Computed values

Task: estimate the r2SCAN+rVV10 result for initially bare bixbyite In2O3(111), after adsorbing 6.8 HCl per nm² (1.78 nm² cell) (remark: a rebuilt layer, which a real surface needn't reach; from a provisional projection).
Answer: mean H-O ICOHP (added H bonded to 1 O) -9.07 eV and mean H-O bond order ICOBI (added H bonded to 1 O) 0.74